With PBEsol, we obtain for Cu$_3$TaAs$_2$I$_2$ (Cmm2) (-1.5% (010) biaxial strain) a strain normal to the (010) plane of 1.141 %. Calculations on Li$_4$TeO$_5$ (P-1) (-4.5% (010) biaxial strain) with PBEsol yield a strain normal to the (010) plane of 4.245 %.